According to HSE06, the (100) surface of BaCuCrAs2 [I-4m2] (4.1 Å film) has an ionization potential (IP) of 4.6 eV.

According to HSE06+D3, a two-dimensional crystal of scandium selenide ScSe<sub>2</sub> [P-1, #2] (3 layers) has an ionization potential (IP) of 6.6 eV.

At the vdW-DF-cx level, a two-dimensional crystal of CuP<sub>2</sub>BiSe<sub>6</sub> [R-3, #148] (2 layers) shows an ionization potential (IP) of 5.6 eV.

According to r2SCAN, the (001) surface of CaMnF6 [Fm-3m] (4.0 Å film) has an ionization potential (IP) of 8.4 eV.